Within HSE06, a (010) slab of Li₂FrAs (~14 Å thick, indexed on the ordered crystal's axes, outermost Li replaced by Na) is found to have a calculated lowest direct band-gap energy E_dir of 0.626 eV.

Within HSE06, a (010) film of IrAsTe (about 12 Å thick, with S for the outermost Te) is found to have a calculated lowest direct band-gap energy E_dir of 1.619 eV.

The (100) face of NiRb₂Sb₂ (space group Cmcm) (film 14.7 angstroms in thickness) was studied in HSE06, where its calculated lowest direct band-gap energy E_dir equals 1.211 eV.

The (010) surface of Ga3AlN2As2 (space group Cm) (8.9 Å film) was studied in HSE06, where its calculated lowest direct band-gap energy E_dir equals 0.887 eV.